Simulation summary

formula  space group  case  theory  remark  result
CaH12O6Br2  P321  +1% uniaxial strain parallel to [0001]  PBE  -  direction-averaged hole mass mh (harmonic mean) 1.381 m₀
Ba2LaTaO6  Amm2  -  PBE  doubtful  direction-averaged hole mass mh (harmonic mean) 0.819 m₀
Hf2ZrSiO8  R3m  at the lattice parameters of Hf2ZrTiO8  PBE  -  direction-averaged hole mass mh (harmonic mean) 1.358 m₀
Be2ZnF6  C222  +2.4% biaxial strain parallel to (001)  r2SCAN  -  direction-averaged hole mass mh (harmonic mean) 4.292 m₀; E_strained − E_unstrained 1.828 meV/atom; mean in-plane stress σ∥ (positive = tensile) 0.996 GPa